Calculated properties

## a-In–Ga–Zn–O with cation ratio In:Ga:Zn = 3:1:2, nearest metal to an H on metal at an O vacancy holding two H (charge 0)
r2SCAN results
remark: such values missed their lab check; a learned potential made the glass; some sites include a lasting rearrangement of the glass
⁶⁷Zn QCC magnitude (C_Q), avg. of 5 sites where the metal is Zn: 22.6 MHz
smallest absolute ⁶⁷Zn quadrupole coupling constant C_Q among 5 sites occupied by Zn: 10.6 MHz
maximum magnitude of the ⁶⁷Zn quadrupolar coupling constant C_Q over 5 sites where that atom is Zn: 35.4 MHz
SD (1σ) of abs(C_Q) for ⁶⁷Zn over 5 Zn sites: 9.5 MHz